When a slab model of the orthorhombic Pca21 HfO2 (100) surface (free-standing, 4 cation layers) (polar c axis, bare surfaces) is calculated with r2SCAN+rVV10 (remark: not checked against measurements), the interlayer spacing between cation layers 1 and 2 (numbered from the surface, averaged over both faces) is 2.662 Å and the interlayer spacing between cation layers 2 and 3 (numbered from the surface, averaged over both faces) is 2.667 Å.

When a free-standing ZrO2 slab (parent phase: antipolar orthorhombic Pbca, orientation: (010), cation layers: 6) (-1.5% biaxially strained bare slab, indexed to a 10.1 × 5.3 × 5.1 Å cell) is calculated with r2SCAN+rVV10 (remark: not checked against measurements), the interlayer spacing between cation layers 1 and 2 (numbered from the surface, averaged over both faces) is 2.616 Å, the interlayer spacing between cation layers 2 and 3 (numbered from the surface, averaged over both faces) is 2.677 Å and the interlayer spacing between cation layers 3 and 4 (numbered from the surface, averaged over both faces) is 2.656 Å.

We ran r2SCAN+rVV10 on a free-standing (001) film of 6 cation layers cut from tetragonal (P42/nmc) Hf0.5Zr0.5O2 (indexed on a 3.6 × 3.6 × 5.2 Å cell, Hf and Zr in alternate planes, with 2 × (O replaced by NH) on each face per 26 Å² cell) (remark: not checked against measurements; it may have no barrier to the lower form; only metastable) and found that its interlayer spacing between cation layers 1 and 2 (numbered from the surface, averaged over both faces) is 2.576 Å, its interlayer spacing between cation layers 2 and 3 (numbered from the surface, averaged over both faces) is 2.603 Å and its interlayer spacing between cation layers 3 and 4 (numbered from the surface, averaged over both faces) is 2.599 Å.